First-principles data

4H-SiC, Pt_Si, 4H polytype, charge -2, spin 1, on the hexagonal site of Si, about C3v symmetry, nucleus: C with 3 Si at 1.80 to 1.81 Å and 1 Pt at 2.13 Å, 2.13 Å from the atom with the most spin / HSE06 hybrid DFT (remark: the ground state is unsure) / smallest-magnitude principal component of the carbon-13 HFC tensor: -4.51 MHz / ¹³C hyperfine principal value A2 (intermediate in magnitude): -4.51 MHz / largest-magnitude principal component of the carbon-13 HFC tensor: -6.24 MHz / core-polarization contribution to the ¹³C isotropic hyperfine coupling constant: -0.89 MHz